At the RPBE on rescaled rev-vdW-DF2 geometries level, Rh-substituted Cu(100) (one host atom replaced in the top layer) (remark: the same calculation in rev-vdW-DF2 missed its lab check on pure metals) shows an E_sub (Rh replacing Cu, solid Rh and Cu as references) of 0.42 eV and an energy of the impurity at this site relative to the same kind of site 5.4 Å deep (negative means more stable here) of 0.47 eV.
At the r²SCAN level, the polar Pca2₁ phase of Hf0.5Zr0.5O2 with 3.12 cat.% Ba and compensating vacancies on 1.56% of O sites (εxx = εyy = -1% referred to the polar phase's (001) plane, this phase's own lowest-energy orientation, one SQS realization, Zr16Hf15BaO63) (remark: not checked against measurements) shows a ΔE vs. polar Pca21 film of 0.0 meV per formula unit.
According to r²SCAN, Na_i in amorphous GeS2 (defect charge +1, energetically preferred site of each cell, arithmetic mean over cells) (remark: this method missed its lab check; a learned potential made the glass; the guest binds to a flaw of the glass in some cells) has a nearest-neighbor distance of Na of 2.75 angstrom.
At the r²SCAN level, a Zn atom (bonded to 4 O; 3.75 Å from the defect) at interstitial H (charge -1; as a hydroxyl; nearest metals Zn at 2.4 Å, Zn at 2.6 Å, Zn at 2.7 Å, Zn at 2.9 Å and Zn at 3.0 Å) in amorphous In-Zn mixed oxide with a molar In-to-Zn ratio of 1:5 (remark: not checked against measurements; a learned potential made the glass; it may ionize in a larger cell; metals trap two of the electrons, and in HSE06 such forms are almost never as stable as charge +1; without the cell's charged background, about 0.2 eV higher per unit of positive charge; with the core hole its sign may differ) shows a Zn 1s binding energy shift in the initial-state approximation, relative to the Zn mean in the pristine film of 0.10 eV and a defect-induced initial-state shift in the Zn 1s binding energy of the same atom of 0.02 eV.
According to r²SCAN ΔSCF on r²SCAN+rVV10 geometries, a C atom (bonded to 3 H and Si, and to Hf of the surface) of intact adsorbed SiMe3(NHSiMe3) on (001) facet of monoclinic-phase HfO2, fluorinated to 7.6 bridging F per nm² (surface concentration Γ = 0.95 nm⁻²) (remark: its lab check passed, but had no case like this; one of several forms of this termination; the surface is metastable, as it has a lower form) has a C 1s BE (vs. E_vac of the adsorbate-free surface, one-point calibration to experiment) of 289.56 eV.
According to binary-encounter-Bethe (BEB) theory on G0W0 levels//ωB97X-D3(BJ), gaseous NH2F (name: fluoroamine) (remark: this method missed its lab check) has a maximum total ionisation cross section by electron impact of 3.88 Å².
At the LC-ωPBE-D3(BJ)/SMD//B3LYP-D4 with no outer waters level, the aqueous conversion of [Te(C6H6O7)(OH)2(H2O)] (distorted octahedral, singlet, ligand bound by 1 alcohol O and 2 carboxyl O, protonated at carboxyl O ×2) to [Te(C6H6O7)(OH)2] (square pyramidal, singlet, ligand bound by 1 alcohol O and 2 carboxyl O, protonated at carboxyl O ×2) (balanced by liquid water; ligand, in any protonation state: citrate) (remark: not checked against measurements) shows a change in standard Gibbs free energy at 25 °C of -21.7 kJ/mol.
According to LAK on r²SCAN geometries, an O atom (bonded to 3 Ga at 1.82 to 1.93 Å) (the higher in coupling of 2 such) in amorphous Ga2O3 (defect-free quenched configuration #8) (remark: such values missed their lab check; a learned potential made the glass) has an oxygen-17 quadrupolar coupling C_Q of 5.49 MHz.
At the r²SCAN+rVV10//rev-vdW-DF2 level, the splitting of CH3N(CH3)CH2CHN(CH3)CH3* into CH3N(CH3)CH2CH* and N(CH3)2* on the NiAl(100) surface with aluminum as the outermost layer (remark: not checked against measurements) shows a reaction energy at infinite separation of the adsorbed species of -1.44 eV.
According to DD-PBE0 on HSE06 geometries, C_Al-La_Al in alpha-alumina (charge 0, spin 1/2, about C1 symmetry, nucleus: O with 3 Al at 1.79 to 1.84 Å, 2.45 Å from the atom with the most spin) has a ¹⁷O isotropic hyperfine coupling constant of -19.5 MHz, a ¹⁷O dipolar hyperfine coupling T (A∥ = a_iso + 2T) of -5.34 MHz, a ¹⁷O quadrupole coupling constant of 3.79 MHz and an atomic spin population (Voronoi partitioning) of 0.032 electrons.
At the r²SCAN level, In substituting for Hf near the a-HfO2/a-InGaZn4O7 interface (2.0 Å from interface 2 into the amorphous HfO2 layer, 8 O neighbours, Fermi level at the valence-band maximum of amorphous InGaZn4O7, elemental references tetragonal In and hcp Hf) (remark: one site in one model; not checked against measurements) shows an E^f (q = +1) of 7.51 eV.
At the HISS level, the C_Ga substitutional defect near the Al2O3/GaN(0001) interface (5.9 Å from the Al2O3/Ga-face GaN(0001) interface (interface 1), on the GaN side) (remark: one site in one model; one charge is only metastable; the same calculation in HSE06 missed its lab check) shows a 0/-1 CTL relative to the GaN VBM of 4.16 eV.